First-principles data

MgCuGa intermetallic (space group P-62m, hexagonal) / DFT-r2SCAN / mass density 5.65 g/cm³ / cohesive energy (E_coh) 2.98 eV per atom / total density of states (TDOS) at EF 0.28 per eV per atom
thallium iron titanium oxide (TlFe3TiO7) (space group P312, trigonal) / r²SCAN+U / mass density 5.45 g/cm³
CsCl-type MgRh / DFT-r2SCAN / mass density 7.16 g/cm³ / cohesive energy (E_coh) 4.04 eV per atom / total density of states (TDOS) at EF 0.45 per eV per atom
cobalt chromium selenide (CoCr2Se4) (space group C2/m, monoclinic) / DFT-r2SCAN / mass density 5.98 g/cm³ / cohesive energy (E_coh) 3.79 eV per atom
NiIr3AlSi3 (space group P21), no spin / DFT-r2SCAN / mass density 11.94 g/cm³ / cohesive energy (E_coh) 6.13 eV per atom / total density of states (TDOS) at EF 0.03 per eV per atom
hafnium iron phosphide (HfFe2P2) (space group I4/mmm, tetragonal) / DFT-r2SCAN / mass density 9.43 g/cm³ / cohesive energy (E_coh) 5.22 eV per atom / total density of states (TDOS) at EF 0.39 per eV per atom
copper chromium fluoride (CuCrF6) (space group R-3, rhombohedral) / r²SCAN+U / mass density 4.24 g/cm³
As2Se2S (space group Cm) / vdW-DF-cx / mass density 4.84 g/cm³ / E_hull (compound itself excluded from the hull) 52 meV/atom
LuScCo2Si4 (space group Amm2) / DFT-r2SCAN / mass density 6.56 g/cm³ / cohesive energy (E_coh) 5.23 eV per atom / total density of states (TDOS) at EF 0.36 per eV per atom
arsenolite (As4O6) / r²SCAN+D4 / mass density 3.96 g/cm³ / E_hull (compound itself excluded from the hull) 9 meV/atom [experiment: density = 3.865 g/cm³ (arsenolite, X-ray density)]
cobalt nickel silicide (Co2NiSi6) (space group P-3m1, trigonal) / DFT-PBE / mass density 4.92 g/cm³ / E_hull (compound itself excluded from the hull) -4 meV/atom / cohesive energy (E_coh) 5.14 eV per atom / total density of states (TDOS) at EF 0.25 per eV per atom
Cs2TiBi2 intermetallic (space group Ibam, orthorhombic) / DFT-PBE / mass density 5.04 g/cm³ / E_hull (compound itself excluded from the hull) -5 meV/atom / cohesive energy (E_coh) 2.68 eV per atom
Ba(NH2)2 (space group I4mm, tetragonal) / DFT-r2SCAN / mass density 3.49 g/cm³ / E_hull (compound itself excluded from the hull) 85 meV/atom / cohesive energy (E_coh) 3.51 eV per atom [experiment: Ba(NH2)2 (Cc): density = 3.38 g/cm³ (pycnometry)]
strontium iron gallium oxide (Sr4Fe2Ga2O11) (space group Fmmm, orthorhombic) / r²SCAN+U / mass density 5.59 g/cm³ / total density of states (TDOS) at EF 0.078 per eV per atom
SiBrF3 (space group Aem2, orthorhombic) / rev-vdW-DF2 / mass density 2.55 g/cm³ / E_hull (compound itself excluded from the hull) 20 meV/atom
kagome FeSn (space group P6/mmm, hexagonal) / DFT-r2SCAN / mass density 7.89 g/cm³ / E_hull (compound itself excluded from the hull) 69 meV/atom / cohesive energy (E_coh) 3.89 eV per atom / total density of states (TDOS) at EF 0.45 per eV per atom